Compound; Symmetry; Functional; Result
Nb2AuAl; No. 139; r2SCAN; "field gradient Vzz (Nb) 1.08 ×10²¹ V/m²; field gradient's asymmetry (Nb) 0.00; quadrupole coupling size (Nb) 8.36 MHz; highest NQR line (Nb) 1.39 MHz; field gradient Vzz (Al) -2.64 ×10²¹ V/m²; field gradient's asymmetry (Al) 0.00"
CsK2TcBr8; P2/m; r2SCAN+rVV10; "field gradient Vzz (Cs) 4.04 ×10²¹ V/m²; field gradient's asymmetry (Cs) 0.01; quadrupole coupling size (Cs) 0.335 MHz; highest NQR line (Cs) 0.072 MHz; field gradient Vzz (K) -1.33 ×10²¹ V/m²; field gradient's asymmetry (K) 0.01"